Formula & Symmetry & Case & Theory & Remark & Formation energy with Fermi level in mid gap [eV] & Most stable charge with Fermi level in mid gap [e] \\
\hline
2H-MoS2 & P63/mmc & Al on Mo's site, with the pure elements as reservoirs & rev-vdW-DF2 with HSE06 band edges & not checked against measurements & 2.76 & -1 \\